First-principles data

According to EV93, NiIr2Se4 in C2/m, no. 12 (-0.8% uniaxial deformation along [001]) has a calculated E_gap of 0.00 eV.
At the PET-OMat-S (machine-learned potential) level, PtNi8 in I4/mmm, no. 139 shows a G_Hill of 90.32 GPa, an E_VRH of 236.4 GPa, a single-crystal elastic constant C11 of 350.0 GPa, a single-crystal elastic constant C12 of 103.2 GPa, a single-crystal elastic constant C13 of 167.1 GPa and a single-crystal elastic constant C33 of 281.2 GPa.
According to HSE12s, BaSr4La4 in I4/mmm, no. 139 has a V/N of 48.1 Å³/atom.
According to evGW0@r2SCAN, CaS2 (calcium disulfide) in C2/c, no. 15 has a calculated E_gap of 3.23 eV.